Crystal & Space group & Case & Functional & Remark & Migration energy barrier [eV] \\
\hline
InGaZnO$_{4}$ (IGZO) & P2/m, #10 & interstitial Be (Be$_{i}$) diffusion, with its cations ordered, path: the lowest for long-range travel along one line, charge +2 & DFT (r2SCAN) & not checked against measurements & 1.19 \\